Calculated properties

underdense amorphous InGaZnO4 of density 5.53 g/cm³, nearest metal to an H on metal at interstitial H (charge -1)
functional: LAK ΔSCF on r2SCAN geometries
remark: not checked against measurements; a learned potential made the glass; without the cell's charged background, about 0.2 eV higher per unit of positive charge; some sites include a lasting rearrangement of the glass; most sites probably have a lower form
core-level Zn 2p binding-energy shift (relative to its element's mean in the defect-free film, lowest of 15 sites where that is Zn): -0.51 eV
core-level Zn 2p binding-energy shift (relative to its element's mean in the defect-free film, highest of 15 sites where that is Zn): 0.56 eV
core-level Zn 2p binding-energy shift (relative to its element's mean in the defect-free film, mean over the 8 sites where it's bonded to 3 O and 1 H): -0.16 eV
core-level Zn 2p binding-energy shift (relative to its element's mean in the defect-free film, mean over the 6 sites where it's bonded to 4 O and 1 H): 0.08 eV

AlN (0001) face bearing H2O on one in four first-layer Al atoms and OH on all the others, etch step *Al + *OH + HF(g) → *Al-F + H2O(g) (HF turning OH into H2O), 1.00 nm² supercell
functional: r2SCAN+rVV10
remark: other bonds change too; the polar slab has an unscreened field; the surface is metastable, as it has a lower form
zero-point correction to the activation barrier (from the adsorbed state): 0.00 eV
zero-point correction to the adsorption energy before reaction: 0.09 eV

a-SiO2 (4.1 OH/nm²), reaction OH* + Hthd → thd* + H2O (Hthd = 2,2,6,6-tetramethyl-3,5-heptanedione (enol)), surface cell area 1.45 nm²
functional: r2SCAN+rVV10
remark: not checked against measurements; one patch of a glass that a learned potential made; the slab has a lower form
reaction energy (from the separated reactants to the adsorbed products): -0.61 eV
reaction energy (from the separated reactants to the separated products): -0.17 eV
desorption energy of the gaseous product: 0.44 eV

gas-phase reaction Al(N(CH3)2)2I → Al(N(CH3)2)I + N(CH3)2
functional: a collision-limit estimate on ωB97M(2)//PBE0-D3(BJ) with Lindemann falloff
remark: not checked against measurements
log10 of an upper bound on the rate constant in s⁻¹ (300 °C, in 100 Pa of N2): -14.5

CH2NH2–NiSi(010) adsorption system (nickel/silicon surface termination, Miller indices in the b < a < c setting)
functional: r2SCAN+rVV10//rev-vdW-DF2
remark: the same calculation in rev-vdW-DF2 missed its lab check
formation energy (against CH4(g), NH3(g) and H2(g)): -0.48 eV

amorphous In-Ga-Zn oxide (In:Ga:Zn = 10:1:1), O atom (bonded to 2 In and 1 Ga; 2.21 Å from the defect) at interstitial H (charge +1; as a hydroxyl; nearest metals In at 2.6 Å, In at 2.6 Å, Ga at 2.7 Å, In at 3.1 Å and Zn at 3.2 Å)
functional: HSE06 on r2SCAN geometries
remark: such values missed their lab check; a learned potential made the glass
quadrupole coupling C_Q of ¹⁷O: 3.96 MHz

thiophene adsorbed on fluorinated α-Al2O3(0001), with 15.3 bridging F per nm², coverage 0.73 per nm², intact
functional: r2SCAN+rVV10
shortest nonbonded distance from adsorbate C to surface Al: 3.68 Å

hydroxylated m-ZrO2(-111) surface (4.5 bridging OH/nm²), tricarbonyl(trimethylenemethane)ruthenium adsorbed on a full inhibitor layer of trimethoxy(propyl)silane (bound by Si(nPr)(OMe)3 + H* → SiC5H13O2* + CH4O; 2.3 per nm²), less one molecule per cell,, surface cell area 1.33 nm²
functional: optB88-vdW//r2SCAN+rVV10
remark: not checked against measurements
molecular adsorption energy (negative if bound): -1.23 eV

clean Ru(0001), reaction Ru(C6H6)(chd) → C12H13Ru* + H* (by C-H scission; Ru(C6H6)(chd) = (benzene)(1,3-cyclohexadiene)ruthenium), surface cell area 1.01 nm², p = 10 Pa
functional: transition-state theory on rev-vdW-DF2//r2SCAN+rVV10
remark: this method missed its lab check on sticking probabilities; assumes that the H is carried off; crowded by its periodic images; the adsorbed molecule has a nearly broken bond
log10 of the net rate per site in s⁻¹, ignoring competing reactions (150 °C): 4.2
log10 of the net rate per site in s⁻¹, ignoring competing reactions (250 °C): 4.2
log10 of the net rate per site in s⁻¹, ignoring competing reactions (350 °C): 4.1
log10 of the net rate per site in s⁻¹, ignoring competing reactions (450 °C): 4.1

gas-phase reaction HfCp2(OH)2 → HfCp2(OH) + OH
functional: a collision-limit estimate on r2SCAN-D4//PBE0-D3(BJ)
remark: not checked against measurements
log10 of an upper bound on the high-pressure rate constant in s⁻¹ (200 °C): -31.6
log10 of an upper bound on the high-pressure rate constant in s⁻¹ (300 °C): -22.9
log10 of an upper bound on the high-pressure rate constant in s⁻¹ (400 °C): -16.7

gas-phase dissociative ionization e⁻ + MoCl3(NEt2) → MoCl3⁺ + NEt2 + 2 e⁻
functional: B2GP-PLYP-D3(BJ)//ωB97X-D3(BJ)
remark: not checked against measurements
thermochemical threshold energy at 0 K: 12.03 eV

Sb_6 cluster on bare TaN(100) with a distorted cubic structure of the substrate, most stable configuration found, no reaction with the surface
functional: PBEsol
remark: the same calculation in r2SCAN+rVV10 missed its lab check; a soft, vacancy-free slab, unlike the real crystal
binding energy per atom against isolated adatoms (positive if bound): 0.35 eV
binding energy per atom against free atoms (positive if bound): 3.60 eV
energy to split into adsorbed clusters of 4 and 2 atoms: 0.12 eV
energy to split into adsorbed clusters of 3 and 3 atoms: 0.34 eV